DFT results

crystal, space group, functional, result
CNSOF5, "P-1, no. 2", r2SCAN+rVV10, depth of the self-trapped hole's level 1.43 eV; hole self-trapping energy 0.633 eV
NbOBr3, "P-421m, no. 113", r2SCAN+rVV10, depth of the self-trapped hole's level 1.52 eV; hole self-trapping energy 0.372 eV
orthorhombic CaZrO3, "Pnma, no. 62", r2SCAN meta-GGA, depth of the self-trapped hole's level 1.87 eV; hole self-trapping energy 0.69 eV; depth of the level of a hole self-trapped on O 1.87 eV
SOF2, "P21/c, no. 14", r2SCAN+rVV10, depth of the self-trapped hole's level 1.99 eV; hole self-trapping energy 0.77 eV; hole hopping barrier 0.284 eV
InSiS3, P-31m, r2SCAN+rVV10, depth of the self-trapped hole's level 0.68 eV; hole self-trapping energy 0.127 eV
BaNpO4(OH)·H2O, P-1, r2SCAN+rVV10, depth of the self-trapped hole's level 1.27 eV; hole self-trapping energy 0.539 eV
Pb3O2Br2, "Pnma, no. 62", r2SCAN+rVV10, depth of the self-trapped hole's level 1.13 eV; hole self-trapping energy 0.446 eV
ZrMoO5, C2/c, r2SCAN meta-GGA, depth of the self-trapped hole's level 2.04 eV; hole self-trapping energy 0.70 eV
ferroelectric LiNbO3, "R3c, no. 161", r2SCAN meta-GGA, depth of the self-trapped hole's level 2.10 eV; hole self-trapping energy 0.728 eV
Ba3TiO5, I4/mcm, r2SCAN meta-GGA, depth of the self-trapped hole's level 1.30 eV; hole self-trapping energy 0.52 eV
ordered InTe0.5S2.5, "P1, no. 1", r2SCAN+rVV10, depth of the self-trapped hole's level 0.85 eV; hole self-trapping energy 0.342 eV
Bi2(SeO3)2(SeO4), "C2/c, no. 15", r2SCAN+rVV10, depth of the self-trapped hole's level 1.77 eV; hole self-trapping energy 0.723 eV
bismuth aluminum sulfide (BiAl2S4), "P4/nnc, no. 126", r2SCAN+rVV10, depth of the self-trapped hole's level 0.97 eV; hole self-trapping energy 0.32 eV
bismuth oxide (Bi4O7), "P-1, no. 2", r2SCAN meta-GGA, depth of the self-trapped hole's level 0.99 eV; hole self-trapping energy 0.41 eV
BaSb2O6, "P-31m, no. 162", r2SCAN meta-GGA, depth of the self-trapped hole's level 2.70 eV; hole self-trapping energy 1.01 eV
scandium oxide (ScO2), "C2/m, no. 12", r2SCAN meta-GGA, depth of the self-trapped hole's level 1.65 eV; hole self-trapping energy 0.62 eV; depth of the level of a hole self-trapped on O 1.65 eV
orthorhombic CaSnO3, -, r2SCAN+rVV10, depth of the self-trapped hole's level 1.66 eV; hole self-trapping energy 0.573 eV
CNSF5, "Pnma, no. 62", r2SCAN+rVV10, depth of the self-trapped hole's level 3.73 eV; hole self-trapping energy 1.25 eV; hole hopping barrier 0.326 eV
ZrMo2O8, C2/c, r2SCAN meta-GGA, depth of the self-trapped hole's level 1.62 eV; hole self-trapping energy 0.527 eV
GeSeS, P21/c, r2SCAN+rVV10, depth of the self-trapped hole's level 0.82 eV; hole self-trapping energy 0.21 eV
KSCN, "Pbcm, no. 57", r2SCAN meta-GGA, depth of the self-trapped hole's level 0.97 eV; hole self-trapping energy 0.30 eV
radium actinium oxide (Ra2Ac2O5), "Cmce, no. 64", r2SCAN meta-GGA, depth of the self-trapped hole's level 1.36 eV; hole self-trapping energy 0.473 eV
potassium tin selenide (K2SnSe3), "P-1, no. 2", r2SCAN meta-GGA, depth of the self-trapped hole's level 1.66 eV; hole self-trapping energy 0.53 eV
actinium gallium oxide (AcGaO3), "Pm-3m, no. 221", r2SCAN meta-GGA, depth of the self-trapped hole's level 1.23 eV; hole self-trapping energy 0.426 eV